isolated Ag adatom at the A-type step (square microfacet) of Hf(0001) by GGA-PBEsol (remark: the same calculation in r2SCAN+rVV10 missed its lab check on metal adatoms) → E_ads(step foot) relative to the gas-phase atom (negative = exothermic) -3.744 eV
lone Ir adatom on stepped Al(111) at the B step (triangular microfacet) by GGA-PBEsol (remark: the same calculation in r2SCAN+rVV10 missed its lab check on metal adatoms; the adatom is metastable, as it's lower once it enters or rearranges the surface) → E_ads(step foot) relative to the gas-phase atom (negative = exothermic) -9.145 eV
isolated Ir adatom at the A-type step (square microfacet) of Pt(111) by RPBE (remark: the same calculation in r2SCAN+rVV10 missed its lab check on metal adatoms; functionals disagree on its spin) → E_ads(step foot) relative to the gas-phase atom (negative = exothermic) -5.275 eV
isolated Mo adatom at the A-type step (square microfacet) of Zn(0001) by GGA-PBEsol (remark: the same calculation in r2SCAN+rVV10 missed its lab check on metal adatoms; the adatom is metastable, as it's lower once it enters or rearranges the surface; the adatom is partly embedded, or the surface buckles under it; probably depends on the cell's size; functionals disagree on its spin) → E_ads(step foot) relative to the gas-phase atom (negative = exothermic) -4.432 eV
single Pt adatom at a close-packed step on the V(110) surface by GGA-PBEsol (remark: the same calculation in r2SCAN+rVV10 missed its lab check on metal adatoms) → E_ads(step foot) relative to the gas-phase atom (negative = exothermic) -8.013 eV
single Sb adatom at a close-packed step of fcc Co(100) by RPBE (remark: not checked against measurements) → E_ads(step foot) relative to the gas-phase atom (negative = exothermic) -3.968 eV
lone Al adatom on stepped Ag(111) at the B step (triangular microfacet) by GGA-PBEsol (remark: the same calculation in r2SCAN+rVV10 missed its lab check on metal adatoms; the adatom is metastable, as it's lower once it enters or rearranges the surface) → E_ads(step foot) relative to the gas-phase atom (negative = exothermic) -3.873 eV
isolated Sb adatom at the A-type step (square microfacet) of Ir(111) by GGA-PBEsol (remark: not checked against measurements) → E_ads(step foot) relative to the gas-phase atom (negative = exothermic) -6.070 eV